First-principles data

r²SCAN run on triclinic Ba8Au2Zn [#1] finished: formation energy = -0.3 eV per atom
r²SCAN run on tetragonal MgZr3Tc2 [#123] finished: formation energy = -0.3 eV per atom
r²SCAN run on Fe5B3 [I4/mcm] finished: formation energy = -0.2 eV per atom
r²SCAN run on orthorhombic Sr3Zn6Sn5 [#59] finished: formation energy = -0.4 eV per atom
r2SCAN+rVV10 run on monoclinic Y6BiP2Te3 [#12] finished: formation energy = -1.7 eV per atom
r2SCAN+rVV10 run on monoclinic C7H3N4I [#4] finished: formation energy = 0.3 eV per atom
r²SCAN run on Li14MgSi4 [I-42d] finished: formation energy = -0.3 eV per atom
r2SCAN+rVV10 run on tetragonal Rb2HfBrCl5 [#107] finished: formation energy = -2.3 eV per atom
r²SCAN run on tetragonal Ni6GeTe2 [#107] finished: formation energy = -0.2 eV per atom
r²SCAN run on orthorhombic RhPd3Sb2 [#72] finished: formation energy = -0.4 eV per atom
r²SCAN run on orthorhombic ScRuPdZn [#47] finished: formation energy = -0.6 eV per atom
r²SCAN run on monoclinic BaNiGe [#12] finished: formation energy = -0.5 eV per atom